Computed values

1. Ba8V7O22 (C2/m): r²SCAN+U hole mass (along b) 0.81 m_e
2. BaHg2(BO3)2 (P-1): r2SCAN meta-GGA hole mass (at 8° from b) 1.1 m_e, hole mass (at 17° from the normal to the bc plane) 7.5 m_e, hole mass (at 5° from the normal to the ab plane) 26 m_e
3. Gd3Y5O12 (P1): r2SCAN meta-GGA hole mass (at 11° from [1−1−1]) 4.7 m_e, hole mass (at 18° from [101]) 5.7 m_e, hole mass (at 6° from [110]) 14 m_e
4. C12H8F2N2O2 (P-1): r²SCAN+rVV10 hole mass (at 2° from a) 1.1 m_e, hole mass (at 15° from c) 19 m_e